Mg₄H₇F (space group Amm2, #38), -1.5% strain along [010], no Poisson relaxation; DFT-PBEsol (remark: without LO-TO splitting); highest-frequency Γ mode without LO–TO splitting 1502 1/cm
In₂ScAlN₄ (space group Pm, #6); DFT (LDA); mh* (harmonic average over directions) 0.479 m_0